Simulation summary

compound; space group; theory; Hill-averaged Poisson ratio; longitudinal sound velocity v_l (polycrystalline) [km s⁻¹]; v_t (polycrystal) [km s⁻¹]; θ_D from the mean sound velocity [K]
WPt7; Fm-3m, cubic; HSE06; 0.393; 4.246; 1.784; 242.7